Compound  System  Method  Ionisation energy [eV]
vacancy-ordered double perovskite Rb$_{2}$HfCl$_{6}$  (111)-oriented surface, 11.7 Å thick  DFT-HSE06  7.9